Calculated properties

crystal, space group, functional, result
Ca4IrIn, C2/c, r2SCAN meta-GGA, interband ε2 (0.5 eV) 56; interband ε2 (0.75 eV) 50; interband ε2 (1 eV) 36; interband ε2 (1.25 eV) 26; interband ε2 (1.5 eV) 19; interband ε2 (2 eV) 11
NiBi2, Pnma, r2SCAN+rVV10, interband ε2 (3 eV) 20; interband ε2 (5 eV) 7.3
Sc6Ge2AsSe3, C2/m, r2SCAN meta-GGA, interband ε2 (0.5 eV) 1.1; interband ε2 (0.75 eV) 3.6; interband ε2 (1 eV) 8.1; interband ε2 (1.25 eV) 11; interband ε2 (1.5 eV) 13; interband ε2 (2 eV) 13
fcc RuH, -, r2SCAN meta-GGA, interband ε2 (3 eV) 8.8; interband ε2 (5 eV) 7.7
LaYIn6, P4/mmm, r2SCAN meta-GGA, interband ε2 (0.5 eV) 51; interband ε2 (0.75 eV) 27; interband ε2 (1 eV) 37; interband ε2 (1.25 eV) 41; interband ε2 (1.5 eV) 39; interband ε2 (2 eV) 24
Sc2Mg8Ag, P4/mmm, r2SCAN meta-GGA, interband ε2 (0.5 eV) 87; interband ε2 (0.75 eV) 53; interband ε2 (1 eV) 34; interband ε2 (1.25 eV) 28; interband ε2 (1.5 eV) 21; interband ε2 (2 eV) 16
BaCu2In, R-3m, r2SCAN meta-GGA, interband ε2 (0.5 eV) 32; interband ε2 (0.75 eV) 26; interband ε2 (1 eV) 20; interband ε2 (1.25 eV) 12; interband ε2 (1.5 eV) 11; interband ε2 (2 eV) 8.8
Y5Sb4S, Immm, r2SCAN+rVV10, interband ε2 (3 eV) 10; interband ε2 (5 eV) 9.4